First-principles data

(-111) facet of monoclinic HfO2 bearing 2.3 terminal and 6.9 bridging chlorine atoms per square nanometer, reaction Cl* + Hf(MeCp)2Me(OMe) → Me* + Hf(MeCp)2Cl(OMe) (Hf(MeCp)2Me(OMe) = methoxo(methyl)bis(methylcyclopentadienyl)hafnium), A = 1.31 nm² per cell | r2SCAN+rVV10 (remark: includes the strain of a crowded layer) | partial charge of the reacting Cl atom at the transition state from Bader analysis -0.70 e | partial charge of the reacting C atom at the transition state from Bader analysis -0.48 e